Calculated properties

## dimerized Si0.5Ge0.5(100)-(2×1) with all dimer atoms singly capped by hydrogen, etch step (*Ge)(*Si)(*SiH)GeF + HF(g) → (*Si)(*SiH)GeF2 + *GeH (HF breaking the Ge-Ge back bond), initial Ge coordination: F 1.77, Si 2.40, Si 2.47, Ge 2.44 Å, 2.44 Å bond broken, cell area 1.22 nm²
HSE06-D3(BJ)//r²SCAN+rVV10 results
remark: r2SCAN+rVV10 missed its lab check on barriers; one random arrangement of the alloy
reaction barrier measured from the adsorbed initial state: 1.93 eV
energy of the transition state with respect to the infinitely separated reactants: 1.45 eV
activation energy of the reverse reaction: 1.14 eV

## OH-terminated SiO2(101) (α-cristobalite, single silanols, 4.9 OH nm⁻²), etch step (*O)ZrF3 + H2O(g) → *OH + ZrF3(OH)(g) (H2O breaking the last Zr-O back bond; once the site has reacted with 2 HF; Zr in place of the reacting Si atom; the site also has a dative bond to *OH), computational cell spanning 1.63 nm² in the surface plane
rev-vdW-DF2//r²SCAN+rVV10 results
remark: r2SCAN+rVV10 missed its lab check on barriers; in some methods the barrier is that of a needless saddle; the saddle may be that of another motion
energy of the transition state with respect to the infinitely separated reactants: 0.67 eV
reverse barrier (from the adsorbed state): 1.56 eV
effective barrier (largest energy rise from an earlier to a later state along the pathway, including desorption): 2.07 eV

## Sb substitutional at the S site of freestanding single-layer 1T-ZrS2
r²SCAN+rVV10 results
remark: a further charge may be stable
lowest-energy charge state for a mid-gap Fermi level: 1 e

## AlAs (001) (clean, c(4x4) beta reconstruction), neutral Sb atom on As's site, cell cross-section 1.28 nm² parallel to the surface
HSE06-D3(BJ)//r²SCAN+rVV10 results
remark: r2SCAN+rVV10 missed its lab check
8th-to-top-layer segregation energy (negative if favourable): -1.06 eV
segregation energy from the eighth atomic layer to the second atomic layer (a fourfold site next to two anions) (negative if favourable): -0.49 eV
segregation energy from the eighth atomic layer to the second atomic layer (a threefold site next to one anion) (negative if favourable): -0.57 eV
segregation energy E(L4) − E(L8): -0.19 eV
segregation energy to the sixth atomic layer, referenced to the eighth layer (negative if favorable): 0.04 eV

## amorphous Ga-Zn oxide (Ga:Zn = 2:1), Zn atom (bonded to 3 O; to 4 O without the defect; 2.57 Å from the defect) at an O vacancy (charge 0; the missing O was bonded to 2 Ga and 2 Zn; nearest metals Ga at 1.6 Å, Ga at 1.8 Å, Zn at 2.5 Å, Zn at 2.6 Å and Zn at 2.8 Å)
DFT (r2SCAN) results
remark: such values missed their lab check; a learned potential made the glass
zinc-67 quadrupolar coupling C_Q: 54.8 MHz
electric-field-gradient (EFG) asymmetry η: 0.12

## gaseous GeHMeCl2, name: dichloro(methyl)germane
binary-encounter-Bethe (BEB) theory on G0W0 levels//ωB97X-D3(BJ) results
remark: not checked against measurements
total electron-impact ionization cross section at 12 eV: 0.120 Å²
total electron-impact ionization cross section at 15 eV: 1.75 Å²
total electron-impact ionization cross section at 20 eV: 5.15 Å²
total electron-impact ionization cross section at 30 eV: 9.73 Å²
total electron-impact ionization cross section at 50 eV: 13.1 Å²
total electron-impact ionization cross section at 70 eV: 13.6 Å²

## ordered Hf0.5Zr0.5O2 in Pc, W(Hf)–Al(Zr) center, polar orthorhombic phase, Hf and Zr in alternate (001) planes, charge -3, spin 1, about C1 symmetry, nucleus: W with 6 O at 2.09 to 2.26 Å and 1 Zr at 2.77 Å, part of the defect and with the most spin
DD-PBE0 on HSE06 geometries results
remark: transition-metal guests' couplings missed their lab check; much of the isotropic part may be the PAW potential's error; the PAW potential made test molecules' isotropic parts too large; the orbital term is left out, and may be large; the isotropic part lacks core polarization
¹⁸³W isotropic hyperfine coupling constant: -187 MHz

## hydroxylated (-111)-oriented monoclinic HfO2 surface with 2.3 × 10¹⁴ terminal and 2.3 × 10¹⁴ bridging OH per cm², band of the bend of OH bonded to two Hf (the lower in wavenumber of 2 such; 2 modes per cell) at the reacting site before the step O-H* + SiCl4 → O-SiCl3* + HCl, cell covering 1.3 square nanometres
r²SCAN+rVV10 results
remark: such values missed their lab check in r2SCAN+rVV10
harmonic vibrational frequency of the band's lowest mode: 923 cm^-1
harmonic vibrational frequency of the band's highest mode: 943 cm^-1

## bare monoclinic ZrO2(-111), Ga atom (bonded to 3 C, and to O of the surface) of intact adsorbed GaEt3, coverage 0.75 per nm²
r²SCAN ΔSCF on r²SCAN+rVV10 geometries results
remark: not checked against measurements
gallium 2p3/2 core-level binding-energy shift relative to gas-phase TEG Ga bonded to 3 C: -1.85 eV
initial-state part of the Ga 2p3/2 shift (relative to Ga bonded to 3 C in gaseous GaEt3): -0.64 eV
final-state (screening) part of the Ga 2p3/2 shift (relative to Ga bonded to 3 C in gaseous GaEt3): -1.21 eV

## surface reaction Rh(PF3)* ⟶ Rh* + PF3* over mixed Al–Rh-terminated RhAl (110) bearing 4.0 Al(CH3) per nm² of precoverage, 1.01 nm² of surface per periodic cell
optB88-vdW//rev-vdW-DF2 results
remark: this method puts whole depositions too far uphill
ΔE_rxn (species adsorbed separately): -0.23 eV

## a-InGaZnO4 (cooling rate 270 K/ps), metal atom (of those within 4 Å) whose 1s level changes most at an O vacancy (charge +2)
r²SCAN ΔSCF results
remark: not checked against measurements; a learned potential made the glass; some sites aren't minima in HSE06; some sites include a lasting rearrangement of the glass
In 3d XPS BE shift variability between sites where the probed atom is In (1 SD, n = 14): 0.26 eV

## α-Al2O3, Zn(Al)–N(O) center, charge-state-specific ground-state geometry
DFT (r2SCAN) results
remark: not checked against measurements
(0/-) defect level above the top of the valence band: 1.37 eV
rate of change with pressure of ET − EV for the (0/-1) level: 3 meV/GPa
d(EC − ET)/dp, 0/-1 level: 47 meV/GPa

## Ni2Si in Pnma, point defect Ir(Si), chemical potentials bounded by the elemental phases or spontaneous vacancy formation, competing compounds not considered
optB86b-vdW on r²SCAN geometries results
remark: not checked against measurements
solution energy of Ir under Ni-rich conditions, relative to bulk Ir: 0.91 eV
solution energy of Ir under Si-rich conditions, relative to bulk Ir: 2.52 eV

## amorphous Ga-Zn-O with Ga:Zn = 1:5, Ga atom (with a share of the trapped electrons; neighbours O at 1.83, 1.94 and 1.94 Å; nearest metal Ga at 2.41 Å; 3.44 Å from the defect) at interstitial H (charge -1; as a hydroxyl; nearest metals Ga at 2.3 Å, Zn at 2.6 Å, Zn at 2.7 Å, Ga at 2.7 Å and Ga at 3.4 Å)
LAK on r²SCAN geometries results
remark: such values missed their lab check; a learned potential made the glass; metals trap two of the electrons, and in HSE06 such forms are almost never as stable as charge +1
⁷¹Ga C_Q: 28.8 MHz
electric-field-gradient (EFG) asymmetry η: 0.56

## MgO, V(Mg)–Li(Mg) center, charge -1, spin 1, about C2v symmetry, nucleus: O with 4 Mg at 2.10 to 2.20 Å and 1 Li at 2.22 Å, with the most spin, mean of 2 alike
r²SCAN on HSE06 geometries results
remark: in a test radical the isotropic part was over 25% off the all-electron value
a_iso(¹⁷O): -42.9 MHz
anisotropic ¹⁷O hyperfine coupling constant b (A∥ = a + 2b): -51.2 MHz

## MoO2* → MoO* + O* on Si-terminated tetragonal MoSi2(112) with 16.9 preadsorbed Si atoms/nm², 1.24 nm² of surface per periodic cell
rev-vdW-DF2 results
remark: the layer has a lower arrangement that the search missed; the barrier may be far too high, as the path may not begin at the reactant's lowest pose; the saddle has no imaginary mode on a rigid slab; the surface itself rearranges; counts from the reactant's rearranged layer
Mo-O bond length in the transition state (breaking bond): 2.71 Å
q_Bader(ads) at the TS: -2.79 e
ZPE correction to the forward barrier: -0.01 eV